DFT results

Formula, Symmetry, Theory, Result
cubic V6IrPt, Pm-3, DFT (r2SCAN), CIE L* 85; colour parameter a* 0.00; CIE b* 3; C* (CIELAB color) 3
monoclinic Ca3Ni2Si4, C2/m, DFT (r2SCAN), shear modulus 35.6 GPa; Young's modulus 92.2 GPa; ν 0.29; mass density 3.41 g/cm3; K 72.8 GPa; universal anisotropy index A^U 1.2
monoclinic Ca3Au8Al3, C2/m, DFT (r2SCAN), shear modulus 26.6 GPa; Young's modulus 71.7 GPa; ν 0.35; mass density 10.5 g/cm3; K 71.6 GPa; universal anisotropy index A^U 1.0
trigonal La2H2TeS, P-3m1, r2SCAN shifted to the HSE06 gap, theoretical offset of the absorption onset above the band gap 0.04 eV; absorption threshold for vertical transitions at α = 10 μm⁻¹ 3.31 eV; absorption coefficient at 589 nm from direct transitions 0.00 per μm; ideal solar cell efficiency for a 0.5 μm thick absorber with direct absorption only 11.0 %
C5H11NO2, Pnma, hybrid DFT (HSE06), theoretical Eg (direct) 6.68 eV; theoretical energy gap including spin-orbit interaction 6.68 eV
orthorhombic Sr6Mn3FeO14, Amm2, r2SCAN+U, electric field gradient (EFG) Vzz at iron nuclei 0.46 ×10²¹ V/m²; η of the EFG at Fe 0.02
olivine-type NaYGeO4, -, DFT (r2SCAN), stiffness matrix element C11 166 GPa; stiffness matrix element C12 63.5 GPa; stiffness matrix element C13 69.5 GPa; stiffness matrix element C22 154 GPa; stiffness matrix element C23 57.9 GPa; stiffness matrix element C33 164 GPa
monoclinic AgCd2GaSe4, Cm, r2SCAN+rVV10, B0 51 GPa